Q: What does r2SCAN on r2SCAN+rVV10 geometries give for a surface Al atom (bonded to 6 O; 1.7 Å below the surface's top heavy atom; one of 10 alike) of bare alpha-Al$_2$O$_3$ (1$\bar{1}$02)?
A: The Bader charge on Al in the ground state is 2.51 e and the net Bader charge of the core-ionized aluminum atom, core-hole charge included is 2.94 e.

Q: What does r2SCAN+rVV10 give for the etch step *NH + HBr(g) → Br (on 1 Ga) + *NH-H (HBr splitting its H-Br bond) on (10$\bar{1}$0) face of GaN with one F adsorbed on each topmost Ga site and one H on each topmost N site (0.99 nm² cell) (remark: not checked against measurements)?
A: The initial-state adsorption energy E$_{ad}$ (negative for binding) is -0.50 eV and the energy change on forming the product from the separated reactants is 0.81 eV.